[r2SCAN with semicore states] non-crystalline In–Ga–Zn oxide with [In]:[Ga]:[Zn] = 3:2:1, In atom (bonded to 6 O at 2.15 to 2.30 Å), defect-free, melt-quenched sample 8 (remark: such values missed their lab check, which had only other elements; a learned potential made the glass): quadrupole coupling C_Q of ¹¹⁵In = 153 MHz